compound & space group & functional & DMFT resistivity in the paramagnetic state at 600 K [micro-ohm cm] & thermopower S (DMFT, PM phase, 600 K) [uV/K] \\
\hline
Mn3Fe3Ga2 & Pmmm & r2SCAN+DMFT at 600 K with a fixed double counting, paramagnetic, with an assumed rate for phonons & 142 & 0.0 \\